Formula	System	Method	Remark	Mean ICOHP of the intact back bonds to Ir before the modification (surface Ir bonded to 1 F of the added atoms) [eV]	Mean ICOHP of the intact back bonds to Ir after the modification (surface Ir bonded to 1 F of the added atoms) [eV]
(2×2) fcc-hollow O adlayer (0.25 ML) on Ir(111) with a further 3.9 F per nm² adsorbed	1.02 nm² supercell	r2SCAN+rVV10	from a provisional projection	-1.48	-1.45